{"formula": "Ni₃(O₂)₄", "sg": "R-3", "xc": "r²SCAN", "bulk elastic modulus [GPa]": 145}
{"formula": "TbNi₂Ge₂", "sg": "I4/mmm", "xc": "r²SCAN", "bulk elastic modulus [GPa]": 131}
{"formula": "YFe₄P₂", "sg": "P4₂/mnm", "xc": "r²SCAN", "bulk elastic modulus [GPa]": 143}
{"formula": "Dy₅Co₂Ru", "sg": "I4/mcm", "xc": "r²SCAN", "bulk elastic modulus [GPa]": 72}
{"formula": "ErFe₅Al₇", "sg": "Imm2", "xc": "r²SCAN", "bulk elastic modulus [GPa]": 123}
{"formula": "PtSbSe", "sg": "P2₁3", "xc": "r2SCAN+rVV10", "bulk elastic modulus [GPa]": 113}
{"formula": "Nb₂Te₂Se", "sg": "C2/m", "xc": "r2SCAN+rVV10", "bulk elastic modulus [GPa]": 68}
{"formula": "PbGe₇", "sg": "P-43m", "xc": "r²SCAN", "bulk elastic modulus [GPa]": 60}
{"formula": "Hf₂ZnN", "sg": "Cmcm", "xc": "r²SCAN", "bulk elastic modulus [GPa]": 164}
{"formula": "CrB-type ZrPt", "xc": "r²SCAN", "bulk elastic modulus [GPa]": 178}
{"formula": "Y₃MgCu₄", "sg": "R-3m", "xc": "r²SCAN", "bulk elastic modulus [GPa]": 73}
{"formula": "BaLaTe4", "sg": "C2/m", "xc": "r²SCAN", "bulk elastic modulus [GPa]": 34}
{"formula": "Mg₁₇CdAl₁₁", "sg": "Cm", "xc": "r²SCAN", "bulk elastic modulus [GPa]": 54}
{"formula": "Hf2ZrGe2", "sg": "Cmmm", "xc": "r²SCAN", "bulk elastic modulus [GPa]": 138}
{"formula": "antiperovskite Sc₃SnC", "xc": "r²SCAN", "bulk elastic modulus [GPa]": 108}
{"formula": "V₂Mn₃Ga", "sg": "P-3m1", "xc": "r²SCAN", "bulk elastic modulus [GPa]": 90}
{"formula": "orthorhombic SiAs₂", "sg": "Pbam", "xc": "r2SCAN+rVV10", "bulk elastic modulus [GPa]": 26}
{"formula": "FeIn₃₁Te₁₆S₃₂", "sg": "Cm", "xc": "r2SCAN+rVV10", "bulk elastic modulus [GPa]": 20}
{"formula": "double perovskite Ca₂MgWO₆", "xc": "r²SCAN", "bulk elastic modulus [GPa]": 150}
{"formula": "Pd₂Be", "sg": "I4/mmm", "xc": "r²SCAN", "bulk elastic modulus [GPa]": 182}
{"formula": "Au3Zn", "sg": "Pm-3m", "xc": "r²SCAN", "bulk elastic modulus [GPa]": 146}
{"formula": "Si₃C", "sg": "P-4m2", "xc": "r2SCAN+rVV10", "bulk elastic modulus [GPa]": 133}
{"formula": "Ti₁₅SiO₃₂", "sg": "P1", "xc": "r²SCAN", "bulk elastic modulus [GPa]": 181}
{"formula": "Au₅Al₄", "sg": "Immm", "xc": "r²SCAN", "bulk elastic modulus [GPa]": 127}
{"formula": "Y3Au3Sb4", "sg": "I-43d", "xc": "r²SCAN", "bulk elastic modulus [GPa]": 86}
{"formula": "Ti₃Pd₄Zn₄", "sg": "Immm", "xc": "r²SCAN", "bulk elastic modulus [GPa]": 150}
{"formula": "Ta5Rh", "sg": "Cmmm", "xc": "r²SCAN", "bulk elastic modulus [GPa]": 221}
{"formula": "CsAlTe3", "sg": "P21/c", "xc": "r²SCAN", "bulk elastic modulus [GPa]": 10}
{"formula": "Ba3Zn2Sb4", "sg": "C2/m", "xc": "r²SCAN", "bulk elastic modulus [GPa]": 35}
{"formula": "Ca₃Ru₂O₇", "sg": "I4/mmm", "xc": "r²SCAN", "bulk elastic modulus [GPa]": 168}
{"formula": "Ni5Pt2", "sg": "C2/m", "xc": "r²SCAN", "bulk elastic modulus [GPa]": 225}
{"formula": "Mn₂Co₃Al", "sg": "Cmmm", "xc": "r²SCAN", "bulk elastic modulus [GPa]": 197}